Task: estimate the HSE result for Rb4GaBr5 in I4 (on the lattice of K4GaBr5) (remark: without LO-TO splitting).
Answer: highest-frequency Γ mode without LO–TO splitting 120 1/cm